compound  system  method  remark  C 1s XPS peak position on a binding-energy scale zeroed at the adsorbate-free surface's vacuum level and calibrated with one measured line [eV]
am-SiO2 with a surface concentration of 4.1 Si-CH3 moieties per nm²  C atom (in C11H20O2; bonded to 4 C; one of 2 alike) of reacted 2,2,6,6-tetramethyl-3,5-heptanedione (enol) (turned into C12H23O2 (with CH3 from the slab, on Si)), adsorbate coverage of 0.34 per nm²  HSE06 ΔSCF on r2SCAN+rVV10 geometries  its lab check passed, but had no case like this; one small patch, and a learned potential made the glass; other products may be lower  289.80